According to Stillinger-Weber (force field), Cd3ZnSe2Te2 in P3m1 has a bulk modulus of 49 GPa.

At the HSE06 level, tetragonal Al4Zn3La2Mg in No. 115 shows a bulk modulus of 68 GPa.

According to MACE-MPA-0 (machine-learned potential), monoclinic Mg2As2S4BrCl in No. 8 has a bulk modulus of 24 GPa.

According to PET-OMAD-S (machine-learned potential), cubic SnAg3 in No. 221 has a bulk modulus of 109 GPa.

At the LDA level, orthorhombic AuNb in No. 67 shows a bulk modulus of 199 GPa.

At the HSE06 level, tetragonal Ni2Nb3 in No. 139 shows a bulk modulus of 196 GPa.

At the PBEsol level, tetragonal In3Ti in No. 139 shows a bulk modulus of 84 GPa.

According to PBEsol, rhombohedral ordered InP0.5Sb0.5 in No. 160 has a bulk modulus of 51 GPa.

At the HSE06 level, tetragonal SnZn2AuBa in No. 107 shows a bulk modulus of 55 GPa.

At the PBEsol level, tetragonal NiMo2Ti3 in No. 123 shows a bulk modulus of 180 GPa.

According to PET-OMAD-S (machine-learned potential), tetragonal Ga4P2AsSb in No. 82 has a bulk modulus of 66 GPa.

According to PBEsol, ZnAlBO4 in I-4 has a bulk modulus of 153 GPa.

According to r2SCAN, In2Te5 in I4/m has a bulk modulus of 17 GPa.

According to PET-OMat-S (machine-learned potential), orthorhombic VTi3Zr2O2 in No. 44 has a bulk modulus of 132 GPa.

According to PET-OMat-S (machine-learned potential), rhombohedral Li2KP in No. 166 has a bulk modulus of 22 GPa.

At the PET-OMAD-S (machine-learned potential) level, tetragonal Ga2MgGeN4 in No. 121 shows a bulk modulus of 166 GPa.